First-principles data

Zr2GaC MAX phase
functional: SevenNet-0 (machine-learned potential)
elastic constant C44: 44.48 GPa
Poisson's ratio (Hill average): 0.344
longitudinal speed of sound in a polycrystal: 5.291 km/s
transverse speed of sound in a polycrystal: 2.583 km/s
elastic Debye temperature: 333.4 K

Mg2TiAu3 (P4/mmm)
functional: MACE-MPA-0 (machine-learned potential)
elastic constant C44: 57.59 GPa
Poisson's ratio (Hill average): 0.334
longitudinal speed of sound in a polycrystal: 3.494 km/s
transverse speed of sound in a polycrystal: 1.745 km/s
elastic Debye temperature: 223.2 K

Y2Sb4O8BrCl (I4/mmm)
functional: SevenNet-0 (machine-learned potential)
elastic constant C44: 12.58 GPa
highest zone-centre vibration of the computed cell: 534.4 cm⁻¹
Poisson's ratio (Hill average): 0.303
longitudinal speed of sound in a polycrystal: 4.198 km/s
transverse speed of sound in a polycrystal: 2.232 km/s
elastic Debye temperature: 292.2 K

LaCoZn (P-62m)
functional: SevenNet-l3i5 (machine-learned potential)
elastic constant C44: 26.45 GPa
Poisson's ratio (Hill average): 0.374
longitudinal speed of sound in a polycrystal: 3.660 km/s
transverse speed of sound in a polycrystal: 1.642 km/s
elastic Debye temperature: 204.6 K

intermetallic CsK4CuBi2 (R-3m, rhombohedral)
functional: PET-OMat-S (machine-learned potential)
elastic constant C44: 2.09 GPa
highest zone-centre vibration of the computed cell: 194.3 cm⁻¹
energy of mixing from Cs5CuBi2 and K5CuBi2 in the R-3m structure: -1.247 meV/atom
Poisson's ratio (Hill average): 0.330
longitudinal speed of sound in a polycrystal: 2.167 km/s
transverse speed of sound in a polycrystal: 1.092 km/s

intermetallic LaYAgAl (P4mm, tetragonal)
functional: SevenNet-0 (machine-learned potential)
elastic constant C44: 15.44 GPa
Poisson's ratio (Hill average): 0.394
longitudinal speed of sound in a polycrystal: 3.370 km/s
transverse speed of sound in a polycrystal: 1.410 km/s
elastic Debye temperature: 160.2 K

intermetallic AgCu9 (P4/m, tetragonal)
functional: EAM (force field)
elastic constant C44: 75.34 GPa
Poisson's ratio (Hill average): 0.357
longitudinal speed of sound in a polycrystal: 4.717 km/s
transverse speed of sound in a polycrystal: 2.223 km/s
elastic Debye temperature: 321.6 K

Mg2Al2Se3Te2 (P-3m1, trigonal)
functional: MACE-MPA-0+D3(BJ) (machine-learned potential)
elastic constant C44: 10.19 GPa
Poisson's ratio (Hill average): 0.286

manganese iron zinc nitride (MnFe2ZnN) (P4/mmm, tetragonal)
functional: PET-OMat-S (machine-learned potential)
elastic constant C44: 48.72 GPa
Poisson's ratio (Hill average): 0.243
longitudinal speed of sound in a polycrystal: 4.855 km/s
transverse speed of sound in a polycrystal: 2.829 km/s
elastic Debye temperature: 421.9 K

intermetallic MnRh3Ga2 (P-3m1, trigonal)
functional: SevenNet-0 (machine-learned potential)
elastic constant C44: 30.07 GPa
Poisson's ratio (Hill average): 0.428
longitudinal speed of sound in a polycrystal: 4.652 km/s
transverse speed of sound in a polycrystal: 1.650 km/s
elastic Debye temperature: 231.0 K

intermetallic ScV4Ru5 (P4/mmm, tetragonal)
functional: MACE-MPA-0 (machine-learned potential)
elastic constant C44: 82.49 GPa
Poisson's ratio (Hill average): 0.356
longitudinal speed of sound in a polycrystal: 4.495 km/s
transverse speed of sound in a polycrystal: 2.123 km/s
elastic Debye temperature: 293.8 K

Ba2SrBi2 (P-3m1)
functional: MACE-MPA-0 (machine-learned potential)
elastic constant C44: 10.63 GPa
highest zone-centre vibration of the computed cell: 95.00 cm⁻¹
Poisson's ratio (Hill average): 0.357
longitudinal speed of sound in a polycrystal: 2.161 km/s
transverse speed of sound in a polycrystal: 1.019 km/s
elastic Debye temperature: 95.15 K